Computed values

Q: What does harmonic transition-state theory on rev-vdW-DF2 give for the reaction N2H4* → NH2NH* + H* on Ru(0001) precovered with 2.9 tmm per nm² (1.02 nm² cell, tmm: trimethylenemethane) (remark: this method missed its lab check on clean surfaces' barriers; any barrier to entering the layer is left out)?
A: The log10 of the reactive sticking probability at 300 °C, assuming no blocking by the layer is -3.3.

Q: What does harmonic transition-state theory on optB88-vdW//rev-vdW-DF2 give for the reaction Rh(acac)3* → Rh(acac)2* + acac* on Rh(111) precovered with 11.4 Al per nm² (1.57 nm² cell, acac: acetylacetonate) (remark: the same calculation in rev-vdW-DF2 missed its lab check on clean surfaces' barriers; the layer has a lower arrangement that the search missed; the barrier may be far too high, as the path may not begin at the reactant's lowest pose; the search may have missed a lower arrangement of the layer; the path may rise further; only an estimate, as no saddle converged; may be too fast, as any rise to the separated fragments isn't counted; further bonds break past the saddle)?
A: The log10 of the reactive uptake coefficient per gas-surface collision at T = 300 °C is -1.2.

Task: estimate the harmonic transition-state theory on rev-vdW-DF2 result for the elementary step (CH₃)₃CNH₂* → (CH₃)₃CNH* + H* over Mo(110) in the presence of 1.7 adsorbed PhEt molecules per nm² (1.75 nm² cell, PhEt: ethylbenzene) (remark: this method missed its lab check on clean surfaces' barriers; the barrier may be too high, as the path starts above the reactants' lowest state; the layer rearranges into a higher form than its reference, and a lower one may exist; the search may have missed a lower arrangement of the layer; any barrier to entering the layer is left out; may be too fast, as any rise to the separated fragments isn't counted).
Answer: log10 of the reactive sticking probability at 300 °C, assuming no blocking by the layer -1.4

Q: What does harmonic transition-state theory on rev-vdW-DF2 give for the reaction IrCp(CO)2* → Ir(cyclo[CCHCHCHCH])(CO)2* + H* on Ir(111) precovered with 5.6 NH per nm² (A = 1.61 nm²) (remark: this method missed its lab check on clean surfaces' barriers; the layer has a lower arrangement that the search missed; counts from the reactant's rearranged layer; the top may be too high, as its layer is in a higher form than the reactant's; the search may have missed a lower arrangement of the layer; may be too fast, as any rise to the separated fragments isn't counted)?
A: The log10 of the reactive sticking probability at 300 °C, assuming no blocking by the layer is 0.0.